Simulation summary

HSE06 predicts that ordered In0.25Ga0.75P0.5Sb0.5 (#35) has a calculated minimum direct energy gap of 0.532 eV.

HSE12s predicts that Mg6STeSe4 (#12) has a calculated minimum direct energy gap of 2.380 eV.

mTASK predicts that CuNCO (P21/m) has a calculated minimum direct energy gap of 3.984 eV.

mTASK predicts that ordered Sc0.25Al0.75N (#215) has a calculated minimum direct energy gap of 5.186 eV.

HSE06+D3(BJ) gives C3H5P3O8 (#36) a calculated minimum direct energy gap of 6.938 eV and a reciprocal of the direction-averaged inverse hole effective mass of 2.559 m₀.

optB88-vdW predicts that ordered AlP0.125As0.375Sb0.5 (#5) (uniaxially strained by -0.75% along [010]) has a calculated minimum direct energy gap of 1.290 eV.

LC-ωPBE predicts that Cu2HPSe4 (P1) has a calculated minimum direct energy gap of 5.952 eV.

PBE0@PBE gives Pb2OF2 (#137) (constrained to the Sn2OF2 lattice) a calculated minimum direct energy gap of 4.570 eV.

N12-SX predicts that Au2Al2S3Te (C2) has a calculated minimum direct energy gap of 2.480 eV and a reciprocal of the direction-averaged inverse hole effective mass of 0.582 m₀.

HSE06+D3 gives HgI (#139) a calculated minimum direct energy gap of 2.760 eV and a reciprocal of the direction-averaged inverse hole effective mass of 0.664 m₀.

HSE06 gives LiCa2AgP2 (#187) a calculated minimum direct energy gap of 1.627 eV.

HSE06 gives ordered Sr0.25Ca0.75S (#65) a calculated minimum direct energy gap of 3.427 eV.